Calculated properties

At the DFT-r2SCAN level, monoclinic Y3MgLi2S6 (C2/m) (sheared by +0.75% between the [001] and [010] axes) shows an average nearest-neighbor distance ⟨d_NN⟩ of 2.672 angstrom, a smallest first-neighbour distance of sulfur of 2.637 angstrom and a largest S–ligand distance in the first coordination shell of 2.771 angstrom.
According to DFT (LDA), monoclinic Hf3Co2Ge4 (C2/m) (remark: doubtful: it includes the strain energy of another functional's geometry) has a ΔE_f of -0.64 eV per atom.
At the DFT-PBEsol level, tetragonal Ir2FeNb (P4/mmm) shows a lowest optical-branch frequency at the BZ center (negative for an imaginary mode) of 120.3 cm⁻¹.
According to DFT-r2SCAN, monoclinic InAl2Cu4BS8 (C2) (-0.5% (001) biaxial strain) has an average electron effective mass of 0.27 m₀.
According to GW (G0W0@HSE06), monoclinic SnAl2ZnN4 (Cm) has a theoretical band gap of 3.10 eV.
According to SevenNet-0 (machine-learned potential), tetragonal Mo7Ta (P4/mmm) (uniaxially strained by -0.8% along [110]) has a strain energy of 0.398 meV per atom and a uniaxial tensile stress (negative in compression) of -0.970 GPa.
According to DFT-HSE06, double perovskite NbAlSr2O6 (+3% (001) biaxial strain) has a theoretical lowest direct band-gap energy E_dir of 4.425 eV, a strain energy of 20.56 meV per atom and an average in-plane stress (tensile positive) of 8.824 GPa.
At the DFT-r2SCAN level, monoclinic BAl3As2P2 (Pm) shows an average distance from the B site to its 4 nearest neighbors of 2.113 angstrom.
At the optB88-vdW level, monoclinic W4Te7S (Pm) (-0.75% (001) biaxial strain) shows an average DOS within approximately ±0.4 eV of the Fermi level of 0.261 states/eV per atom.
At the DFT-r2SCAN level, tetragonal PtAu7 (I4/mmm) shows an atomic volume of 17.2 A^3/atom.
At the r²SCAN+rVV10 level, trigonal TiZr2S6 (P-31m) shows a bulk modulus K of 40 GPa.
At the DFT-r2SCAN level, trigonal Al5InSbAs5 (P3m1) (2 GPa) shows an atomic volume of 24.1 A^3/atom.